| Formula | Symmetry | Functional | Remark | Result |
|---|---|---|---|---|
| CoFeVO5 | Pnma, No. 62 | r²SCAN+U | - | lowest energy among non-FM spin configurations, referenced to FM -55.8 meV per magnetic atom |
| LiGeBO3 | Cc, No. 9 | r2SCAN | - | shear modulus G 27 GPa; modulus of elasticity in tension 67 GPa |
| Ni2GeTe5 | P63/mmc, No. 194 | r²SCAN+rVV10 | - | total magnetic moment per atom 0.00 μ_B/atom |
| (0001) AgTeO3 surface | R3, No. 146 | r2SCAN | perhaps lowered by a distortion | surface energy per unit area 0.26 J m⁻² |
| AlSnF7 | C2221 | r2SCAN | - | ρ_calc 4.09 g/cm^3; cohesion energy 4.50 eV atom⁻¹ |
| Cu2GeMoO6 | P21/m | r2SCAN | - | formation energy -1.45 eV atom⁻¹ |
| LiBC2O6 | C2, No. 5 | r2SCAN | - | volume per atom 10.7 A^3/atom |
| Hg2GeTe4 | I-4, No. 82 | r²SCAN+rVV10 | - | total magnetic moment per atom 0.00 μ_B/atom |